First-principles data

Al2O3 (R-3c), corundum-type structure, in tension along [10-10], other stresses relaxed; DFT-PBEsol; true stress in tension at 12.1% strain 28.2 GPa; true stress in tension at 12.5% strain 28.0 GPa; true stress in tension at 13.1% strain 27.4 GPa; true stress in tension at 13.8% strain 27.1 GPa; true stress in tension at 15% strain 25.8 GPa
amorphous InGaZnO$_{4}$ (a-InGaZnO$_{4}$), O atom (neighbours Ga at 1.87 Å (which has 4 O), Zn at 1.93 Å (4 O), In at 2.08 Å (5 O); 2.76 Å from the defect) at an O vacancy (charge +2; the missing O was bonded to 2 In and 1 Zn; nearest metals Zn at 2.0 Å, In at 2.1 Å, In at 2.3 Å, Zn at 2.7 Å and Zn at 3.1 Å); r2SCAN ΔSCF (remark: not checked against measurements; a learned potential made the glass; without the cell's charged background, about 0.2 eV higher per unit of positive charge); O 1s core-level binding energy shift relative to the O average in the defect-free film 0.37 eV